DFT results

Compound & Functional & Remark & Minimum energy thermochemically required for the reaction at 0 K [eV] \\
\hline
electron-induced ion-pair dissociation of gaseous FeF$_2$(CO)$_4$ into CO⁺ and FeF$_2$(CO)$_3$⁻ & PBE0-D3(BJ)//ωB97X-D3(BJ) & not checked against measurements; a ground state's spin is unsure & 12.00 \\